formula, symmetry, case, method, remark, formation enthalpy [eV]
orthorhombic Al4PAs2Sb, Amm2, "neutral aluminum-on-arsenic antisite (Al(As)), 32-atom supercell, referenced to the pure elements", HSE06, doubtful: it includes the strain energy of another functional's geometry, 3.51